Simulation summary

HSE06 hybrid DFT predicts that C6H16F2N2O6SU (space group P-1, No. 2) has a computed band gap of 4.50 eV. r2SCAN meta-GGA predicts that Ag13Au3 (space group Amm2, No. 38) has a ρλ along the worst axis of 10.8 ×10⁻¹⁶ Ω m². r2SCAN meta-GGA predicts that ScAu (space group Pnma) has a DOS at EF with SOC of 0.70 per eV per atom. r2SCAN meta-GGA predicts that ScMo6S8 (space group R-3) has a real part of the dielectric function at 633 nm of 16 and a dielectric loss factor ε″ at 633 nm wavelength of 15.